[r2SCAN meta-GGA] Se in place of Si at the interface of ScSi(010) on Si(001), 1.69×10¹⁴ per cm² (remark: a lone dopant may differ; an idealized interface; this method failed its lab check): site energy inside ScSi with respect to that inside Si = -2.11 eV